amorphous In-Ga oxide (In:Ga = 1:2), O atom (neighbours Ga at 2.03 Å (which has 5 O), In at 2.08 Å (5 O), In at 2.11 Å (6 O), Ga at 2.12 Å (6 O)), defect-free, quenched sample 2, 1 eV broadening, energy scale calibrated to ZnO's measured peak / r2SCAN with a full core hole (remark: not checked against measurements; a learned potential made the glass) / O K-edge absorption cross section at the 1st of 2 peaks: 0.85 Mb / σ_abs at O K-edge peak 2 of 2: 0.90 Mb
TaN (P-6m2), solute Ir atoms, chemical potentials bounded by the elemental phases or spontaneous vacancy formation, competing compounds not considered / optB86b-vdW on r2SCAN geometries (remark: the same calculation in r2SCAN missed its lab check; may not be converged with the cell's size; this route is in doubt) / equilibrium Ea for Ta-vacancy-assisted diffusion from the ground-state site, Ta-rich: 5.99 eV / equilibrium Ea for Ta-vacancy-assisted diffusion from the ground-state site, N-rich: 3.32 eV
4H-SiC, magnesium-for-silicon substitution next to a chlorine-for-carbon substitution, 4H host, C-sublattice h site and Si-sublattice k site, 0 charge state, spin-1/2, near-C1 symmetry / PBEsol on HSE06 geometries / sum of C atomic spin populations: 0.29 electrons / sum of Cl atomic spin populations: 0.02 electrons / sum of Mg atomic spin populations: 0.00 electrons / sum of Si atomic spin populations: 0.68 electrons
Rh (fcc) sigma-7 (321)[-111] symmetric tilt grain boundary with Ta solute, substitutional at the most compressed Rh site, one solute per 0.81 nm² / r2SCAN meta-GGA (remark: this method missed its lab check) / ΔE_seg (bulk Rh substitutional reference, negative = exothermic segregation): 0.05 eV
Ru2Al3 (I4/mmm), Mg migration by the vacancy mechanism, on Al's site, paired with a vacancy of Al / r2SCAN meta-GGA / QTAIM (Bader) net atomic charge of Mg at the saddle point: 1.58 e / magnetic moment of Mg at the transition state: 0 μ_B / relaxation volume at the saddle point: -3.1 Å^3 / d_min(Mg-Ru) at the TS: 2.55 Å / d_min(Mg-Al) at the TS: 2.62 Å
ligand redistribution SnH2(CH3)2(g) + AlH3(g) → SnH3(CH3)(g) + AlH2(CH3)(g) / ωB97X-D3(BJ) / Sn–C interatomic distance for the bond that reacts in the first reactant: 2.13 Å / MBO of the reacting Sn–C bond in reactant 1: 1.03 / Sn partial charge in the first reactant (Hirshfeld scheme): 0.43 e / length of the aluminum–hydrogen bond that reacts in the second reactant: 1.59 Å / Mayer bond order (MBO) of the reactive Al–H bond in the second reactant: 0.95 / Hirshfeld charge on Al in the second reactant: 0.49 e
amorphous Ga-Zn mixed oxide with a molar Ga-to-Zn ratio of 1:1, Zn atom (bonded to 4 O; 3.33 Å from the defect) at an O vacancy holding one H (charge -1; as H on metal; the missing O was bonded to 1 Ga and 3 Zn; nearest metals Zn at 1.7 Å, Ga at 1.7 Å, Zn at 1.8 Å, Zn at 2.1 Å and Zn at 3.7 Å) / LAK on r2SCAN geometries (remark: such values missed their lab check; a learned potential made the glass; it may ionize in a larger cell; metals trap two of the electrons) / ⁶⁷Zn quadrupole coupling C_Q (eQV_zz/h): -21.1 MHz
Mg at the Σ3 symmetric tilt GB (coherent twin, plane (112), axis [1-10]) in bcc W, substitutional at W site, 2.71 solute atoms/nm² / PBEsol with spin–orbit coupling + Landauer transport (remark: the same calculation in r2SCAN missed its lab check on pure metals' clean boundaries; the functionals differ widely on the added resistance; may not be converged) / ΔRA relative to the clean boundary: 0.37 fΩ m² / specific resistance: 1.56 fΩ m² / average electron reflection coefficient: 54.9 % / area-normalised Landauer conductance, G/A: 0.3523 ×10¹⁵ S/m²
monoclinic ZrO2 (P21/c), yttrium-for-zirconium substitution next to a scandium-for-zirconium substitution, charge -1, spin 1/2, about C1 symmetry, nucleus: Y with 7 O at 2.16 to 2.36 Å, part of the defect, 2.36 Å from the atom with the most spin / r2SCAN on HSE06 geometries (remark: this charge is never the stable one) / net unpaired spin inside the atomic Voronoi polyhedron: -0.006 electrons
Pd(111) (clean surface), reacted NF3 (split into F2N (on Pd) and F (on Pd)), θ = 0.95 nm⁻² / r2SCAN on r2SCAN+rVV10 geometries (remark: other products may be lower) / work function (WF) of the surface with the adsorbed species: 5.74 eV
GaP, antisite phosphorus on the gallium sublattice, charge -1, spin 1/2, about C3v symmetry, nucleus: Ga with 4 P at 2.36 Å, 7.77 Å from the atom with the most spin, mean of 6 alike / DD-PBE0 on HSE06 geometries / net unpaired spin inside the atomic Voronoi polyhedron: 0.006 electrons
amorphous In-Zn mixed oxide with a molar In-to-Zn ratio of 1:2, In atom (bonded to 5 O; to 6 O without the defect; 2.22 Å from the defect) at an O vacancy (charge 0; the missing O was bonded to 1 In and 3 Zn; nearest metals Zn at 1.7 Å, Zn at 1.8 Å, In at 2.2 Å, Zn at 2.7 Å and In at 3.0 Å) / LAK on r2SCAN geometries (remark: such values missed their lab check, which had only other elements; a learned potential made the glass; it may ionize in a larger cell; includes a lasting rearrangement of the glass) / C_Q(¹¹⁵In): -114 MHz
alpha-quartz SiO2, magnesium-for-silicon substitution next to a hafnium-for-silicon substitution, charge -1, spin 1/2, about C1 symmetry, nucleus: Si with 4 O at 1.58 to 1.64 Å, 3.32 Å from the atom with the most spin / HSE06 hybrid DFT (remark: HSE06, which gave the structure, may spread the hole too far; the isotropic part lacks core polarization) / A_iso(²⁹Si): 8.82 MHz / b(²⁹Si) (A∥ = a + 2b): -0.79 MHz
S/Mo(110) at a coverage of 3.6 atoms/nm², recoil ejection of S from the surface, PKA: outermost S with 4 S–Mo bonds to the surface, E_PKA = 7.057 eV, direction: outward normal, cell: 0.84 nm², temperature: 0 K, one trajectory / r2SCAN molecular dynamics / net upward shift of the sulfur atom 8.44 fs into the trajectory: 0.53 Å / net upward shift of the sulfur atom 18.48 fs into the trajectory: 1.06 Å / net upward shift of the sulfur atom 31.91 fs into the trajectory: 1.58 Å / net upward shift of the sulfur atom 47.54 fs into the trajectory: 2.02 Å / net upward shift of the sulfur atom 71.92 fs into the trajectory: 2.53 Å / net upward shift of the sulfur atom 101.64 fs into the trajectory: 3.00 Å
melt-quenched amorphous InGaZnO4 (quench rate 270 K/ps), Zn atom (bonded to 4 O; 3.01 Å from the defect) at an O vacancy with one H 4.0 Å away (charge +1; as H on metal; the missing O was bonded to 1 In and 2 Zn; the metals nearest to the vacant site are Zn at 1.8 Å, In at 2.2 Å, Zn at 2.3 Å, In at 2.8 Å and Ga at 3.1 Å) / r2SCAN meta-GGA (remark: not checked against measurements; a learned potential made the glass; includes a lasting rearrangement of the glass; without the cell's charged background, about 0.2 eV higher per unit of positive charge; with the core hole its sign may differ) / Zn 1s XPS binding energy shift (initial-state approximation) referenced to the mean of all Zn sites in the defect-free film: -0.02 eV / initial-state Zn 1s core-level binding energy shift relative to the same atom in the defect-free structure: 0.20 eV
alpha-Al2O3, gallium-for-aluminum substitution next to a gallium-for-aluminum substitution, charge 0, atom: O with 2 Al at 1.85 Å and 2 Ga at 2.05 Å, 2.0 Å from the defect / HSE06 ΔSCF on r2SCAN geometries (remark: such values missed their lab check) / change in oxygen 1s binding energy from its perfect-crystal value: -0.26 eV